DFT results

LaScGa₂ (P4/mmm, No. 123) was studied in optB88-vdW, where its DOS near EF (about ±0.2 eV) equals 0.627 states/eV per atom and its mean Fermi speed equals 3.660 10⁵ m/s.

Within HSE06, A15 V₃Ir (+1.2% isotropic strain within the (111) plane) is found to have a DOS near EF (about ±0.2 eV) of 0.346 states/eV per atom, a strain energy Es of 5.437 meV/atom and a half-trace of the in-plane stress tensor (compression negative) of 5.393 GPa.

MAX-phase Mo₂GaC ([11̄00] axis strained uniaxially by +1%) was studied in LAK, where its DOS near EF (about ±0.2 eV) equals 0.519 states/eV per atom.

Within MS2, Hf₂MoAu (Fm3̄m, No. 225) is found to have a DOS near EF (about ±0.2 eV) of 0.770 states/eV per atom and a mean Fermi speed of 4.024 10⁵ m/s.

Cr₂Mn₃Al (P4/mmm, No. 123) (+1.5% isotropic strain within the (001) plane) was studied in HSEsol, where its DOS near EF (about ±0.2 eV) equals 0.194 states/eV per atom, its strain energy Es equals 9.431 meV/atom and its half-trace of the in-plane stress tensor (compression negative) equals 9.202 GPa.

Within SCAN, Zr₂ZnAl₃ (R3̄m, No. 166) is found to have a DOS near EF (about ±0.2 eV) of 0.503 states/eV per atom.

ordered Mg₀.₂Zn₀.₈ (I4/m, No. 87) was studied in r²SCAN, where its DOS near EF (about ±0.2 eV) equals 0.296 states/eV per atom, its direction-averaged Drude plasma frequency equals 9.252 eV, its bare in-plane plasma frequency ωp,ab equals 9.431 eV, its intraband plasma energy for polarisation parallel to the c axis equals 8.884 eV, its directionally averaged resistivity–mean free path product equals 7.725 10⁻¹⁶ Ω m² and its ab-plane ρ × λ equals 7.506 10⁻¹⁶ Ω m².

Within WC, TaCo₂Ga (Fm3̄m, No. 225) (-1.2% isotropic strain within the (001) plane) is found to have a DOS near EF (about ±0.2 eV) of 0.422 states/eV per atom, a mean Fermi speed of 2.890 10⁵ m/s, a spin polarization P close to the Fermi level of 13.66 % and a highest spin moment of any atom of 0.983 Bohr magnetons.

Within HSE06, Ca₂Sn₂SiP (P4mm, No. 99) is found to have a DOS near EF (about ±0.2 eV) of 0.319 states/eV per atom.

Within LDA+SOC, Ti₃TaC (Pm3̄m, No. 221) is found to have a DOS near EF (about ±0.2 eV) of 0.939 states/eV per atom.

Ti₃VC₂Si₂ (P3m1, No. 156) (keeping the Ti₃VC₂Ge₂ lattice) was studied in PBEsol, where its DOS near EF (about ±0.2 eV) equals 0.556 states/eV per atom.

Within rev-vdW-DF2, AlYSn₂ (I4/mmm, No. 139) (keeping the MgYSn₂ lattice) is found to have a DOS near EF (about ±0.2 eV) of 0.456 states/eV per atom and a mean Fermi speed of 7.508 10⁵ m/s.

Ta2V3Fe (R-3m) was studied in LDA (VWN), where its DOS near EF (about ±0.2 eV) equals 0.934 states/eV per atom.

Within r²SCAN+rVV10, HfV₂S₄Se₂ (P3̄m1, No. 164) (keeping the TiV₂S₄Se₂ lattice) is found to have a DOS near EF (about ±0.2 eV) of 0.316 states/eV per atom, a spin polarization P close to the Fermi level of 80.65 % and a highest spin moment of any atom of 1.199 Bohr magnetons.

Within r²SCAN+D3(BJ), CuS (Pmmn, No. 59) is found to have a DOS near EF (about ±0.2 eV) of 0.895 states/eV per atom and a mean Fermi speed of 3.526 10⁵ m/s.

Within LDA, Cu3AsTe2Se2 (C2) (+3% uniaxial strain along [001], other dimensions held) is found to have a DOS near EF (about ±0.2 eV) of 0.451 states/eV per atom.